Calculated properties

Calculations on the mercury lead telluride Hg3PbTe4 [No. 221] with MS2 (remark: doubtful: the cell and its end members may not have kept one structure) yield an alloy formation enthalpy from the Fm-3m parent compounds PbTe and HgTe of 46.69 meV per atom.